Simulation summary

1. Ca3ZnO4 [Pm-3m]: rigid-ion Morse (force field) elastic Debye temperature θD 591.1 K
2. Sc2GaP [Cmcm]: PBEsol elastic Debye temperature θD 433.9 K